1. V adatom on Au(111): r2SCAN+rVV10 energy change for site exchange with a surface atom -1.045 eV